Simulation summary

HSE06 predicts that KNaCdO2 (potassium sodium cadmium oxide) (C2/m) has a mean distance from the K site to its 5 nearest neighbours of 2.873 Å.